| Compound | Case | Functional | Remark | Hf 4f7/2 core ionization energy (relative to the vacuum level of the surface with no adsorbate, calibrated using one experimental peak) [eV] |
|---|---|---|---|---|
| amorphous HfO₂ bearing 6.7 OH groups per square nanometer | surface Hf atom (bonded to 7 O, and to Cl of the adsorbate; 3.3 Å below the adsorbate-free surface's top heavy atom) beside intact adsorbed SiMe2Cl2, coverage = 0.84/nm2 | PBEsol ΔSCF on r2SCAN+rVV10 geometries | its lab check passed, but had no case like this; one small patch, and a learned potential made the glass; its calibration, in a metal, may not carry over; at best metastable, as a reacted form is lower; a bond of the surface opens; less sure for a transition metal in a compound | 20.56 |